[r2SCAN ΔSCF on r2SCAN+rVV10 geometries] β-Si3N4 (0001) with surface densities of 6.0 nm⁻² for NH2 and 6.0 nm⁻² for NH, surface N atom (bonded to H and Si, and to Sb of the adsorbate; accepting an H bond from N, donating an H bond to N; level with the adsorbate-free surface's top heavy atom) beside the adsorbed product of the step N-H* + Sb(OEt)3 → N-Sb(OEt)2* + EtOH, surface concentration Γ = 0.67 nm⁻² (remark: its lab check passed, but had no case like this; the product may have lower forms; less sure, as electrons probably drifted into a level that the hole pulls down): N 1s core ionization energy (relative to the vacuum level of the surface with no adsorbate, calibrated using one experimental peak) = 401.24 eV, EB(N 1s) − EB(substrate N 1s) = 0.82 eV, final-state (screening) contribution to the N 1s binding energy shift from the substrate line = 0.06 eV